According to r²SCAN, the manganese molybdenum oxide MnMo₂O₇ [#148] has a maximum local moment m_max of 4.09 μB, a magnetization of 0.00 T and an E(lowest non-FM order) − E(FM) of -10 meV per magnetic atom.
According to r2SCAN+U+rVV10, Li₁₁Mn₂Br₂Cl₁₃ [#71] has a maximum local moment m_max of 4.45 μB, a magnetization of 0.00 T and an E(lowest non-FM order) − E(FM) of -18.2 meV per magnetic atom.
At the r²SCAN level, the vanadium oxide VO [#189] shows a maximum local moment m_max of 1.71 μB and a magnetization of 0.00 T.
At the r2SCAN+U level, the uranium vanadium oxide UV₂O₆ [#162] shows a maximum local moment m_max of 1.39 μB, a magnetization of 0.45 T and an E(lowest non-FM order) − E(FM) of 5 meV per magnetic atom.
According to r²SCAN, GdMg₂Tl₅ intermetallic [#123] has a maximum local moment m_max of 7.34 μB, a magnetization of 0.43 T, a spin polarization ratio at the Fermi energy (absolute value) of 5 % and an E(lowest non-FM order) − E(FM) of 0.1 meV per magnetic atom.
At the r²SCAN level, Ti₂MnCo₂Ga intermetallic [#166] (remark: the magnetic order is undecided) shows a maximum local moment m_max of 2.52 μB, a magnetization of 0.34 T and a spin polarization ratio at the Fermi energy (absolute value) of 4 %.
At the r²SCAN level, Mn₃Fe₃SiAs₂ [#189] shows a maximum local moment m_max of 3.28 μB, a magnetization of 1.44 T, a spin polarization ratio at the Fermi energy (absolute value) of 30 % and an E(lowest non-FM order) − E(FM) of 95 meV per magnetic atom.
According to r2SCAN+U, Co₈O(PO₄)₄Cl₃ [#1] (remark: the magnetic order is undecided) has a maximum local moment m_max of 2.87 μB, a magnetization of 0.14 T and an E(lowest non-FM order) − E(FM) of -25 meV per magnetic atom.